Computed values

| crystal | functional | remark | result |
|---|---|---|---|
| CoSi/Cd2SeTe(001) interface | r2SCAN with HSE06 band edges | this method failed a lab check: a barrier's change between two contacts on one III–V crystal; this method failed a lab check: a barrier's change between two nitrides or other such compounds on Si or Ge | Schottky barrier to the conduction band 0.0780 eV; Schottky barrier to the valence band 1.02 eV |
| YAlO3(001) (Pnma) covered by Ti(10-11) (P63/mmc) | r2SCAN+rVV10 with HSE06 band edges | this method failed a lab check: a barrier's change between two metals on one substrate | Schottky barrier to the conduction band 2.73 eV; Schottky barrier to the valence band 4.62 eV |
| KH(110) (Fm-3m) covered by Pt3Te4(0001) (R-3m), coincidence cell 2 | r2SCAN+rVV10 with HSE06 band edges | this method failed a lab check: a barrier's change between two metals on one substrate | Schottky barrier to the conduction band 3.48 eV; Schottky barrier to the valence band 1.03 eV |
| Cmcm ScSi(001) on Fm-3m CaO(100), fit 2 | r2SCAN+rVV10 with HSE06 band edges | this method failed a lab check: a barrier's change between two metals on one substrate | Schottky barrier to the conduction band 1.63 eV; Schottky barrier to the valence band 3.68 eV |
| LaCuOSe(102) (P4/nmm) covered by BaMoO3(100) (Pm-3m) | r2SCAN+rVV10 with HSE06 band edges | this method failed a lab check: a barrier's change between two metals on one substrate | Schottky barrier to the conduction band 1.36 eV; Schottky barrier to the valence band 1.26 eV |
| CaF2(110) (Fm-3m) covered by K(110) (Im-3m), coincidence cell 3 | r2SCAN+rVV10 with HSE06 band edges | this method failed a lab check: a barrier's change between two metals on one substrate | Schottky barrier to the conduction band 1.60 eV; Schottky barrier to the valence band 7.90 eV |
| GaBO3(10-11) (R-3c) covered by Au(111) (Fm-3m) | r2SCAN+rVV10 with HSE06 band edges | this method failed a lab check: a barrier's change between two metals on one substrate | Schottky barrier to the conduction band 2.80 eV; Schottky barrier to the valence band 3.50 eV |
| SnO2(100) (P42/mnm) covered by NiAl(110) (Pm-3m) | r2SCAN+rVV10 with HSE06 band edges | this method failed a lab check: a barrier's change between two metals on one substrate | Schottky barrier to the conduction band -0.605 eV; Schottky barrier to the valence band 3.46 eV |
| P6/mmm TaB2(10-12) on F-43m BP(110) | r2SCAN+rVV10 with HSE06 band edges | this method failed a lab check: a barrier's change between two metals on one substrate | Schottky barrier to the conduction band 1.23 eV; Schottky barrier to the valence band 0.722 eV |
| SiGe(110) (F-43m) covered by Ti3Al(0001) (P63/mmc) | r2SCAN+rVV10 with HSE06 band edges | this method failed a lab check: a barrier's change between two metals on one substrate | Schottky barrier to the conduction band 0.602 eV; Schottky barrier to the valence band 0.406 eV |
| I41/amd Sn(100) on F-43m ZnSe(110) | r2SCAN+rVV10 with HSE06 band edges | this method failed a lab check: a barrier's change between two metals on one substrate | Schottky barrier to the conduction band 1.01 eV; Schottky barrier to the valence band 1.33 eV |
| GaN(100) (F-43m) covered by TiW(100) (Fd-3m) [bcc (100)], coincidence cell 2 | r2SCAN+rVV10 with HSE06 band edges | this method failed a lab check: a barrier's change between two metals on one substrate | Schottky barrier to the conduction band 0.697 eV; Schottky barrier to the valence band 2.31 eV |
| Al0.5Zr0.5O1.5N0.17 deposited on GaN | r2SCAN with hybrid band edges | a learned potential made the glass; this method failed a lab check: barrier for electrons | conduction band discontinuity (insulator minus the semiconductor) 1.68 eV |
| MgS(100) (Fm-3m) covered by Pd7Se4(100) (P21212) | r2SCAN+rVV10 with HSE06 band edges | this method failed a lab check: a barrier's change between two metals on one substrate | Schottky barrier to the conduction band 1.53 eV; Schottky barrier to the valence band 2.30 eV |
| Fm-3m Ag(110) on Pm-3m BaSnO3(110), fit 2 | r2SCAN+rVV10 with HSE06 band edges | this method failed a lab check: a barrier's change between two metals on one substrate | Schottky barrier to the conduction band -0.309 eV; Schottky barrier to the valence band 2.89 eV |
| Ni(001)/SnO2(100) (rutile structure) interface | r2SCAN+rVV10 with HSE06 band edges | - | Schottky barrier to the conduction band -0.285 eV |